First-principles data

Compound  Case  Method  Remark  Result
amorphous In-Ga-Zn oxide (In:Ga:Zn = 1:3:2)  O atom (of those within 4 Å) whose 1s level changes most at an O vacancy (charge +2)  HSE06 ΔSCF on r2SCAN geometries  not checked against measurements; a learned potential made the glass; without the cell's charged background, about 0.2 eV higher per unit of positive charge; some sites include a lasting rearrangement of the glass  core-level O 1s binding-energy shift (relative to its element's mean in the defect-free film, mean over 33 sites) 0.37 eV; core-level O 1s binding-energy shift (relative to its element's mean in the defect-free film, lowest of 33 sites) -0.68 eV; core-level O 1s binding-energy shift (relative to its element's mean in the defect-free film, highest of 33 sites) 1.02 eV; core-level O 1s binding-energy shift (relative to its element's mean in the defect-free film, mean over the 5 sites where it's bonded to 1 In and 2 Ga) 0.51 eV
Si4O5N2-on-silicon system with (001) substrate orientation  O atom (bonded to 3 Si at 1.77 to 1.93 Å; 2.6 Å from the defect's centre; 0.6 Å into the Si from the interface) at interstitial H (charge +1; 0.1 Å into the Si from the interface) in a stack  PBEsol ΔSCF on HSE06 geometries  atoms' shifts narrowly missed their lab check; one small model of the interface; includes a wider rearrangement of the stack; atoms move off their sites; includes this model's interface dipole  core-level O 1s binding-energy shift (relative to the mean line inside the amorphous Si4O5N2 without the defect) 0.81 eV; initial-state part of the O 1s shift (relative to the mean line inside the amorphous Si4O5N2 without the defect) 2.37 eV; final-state (screening) part of the O 1s shift (relative to the mean line inside the amorphous Si4O5N2 without the defect) -1.56 eV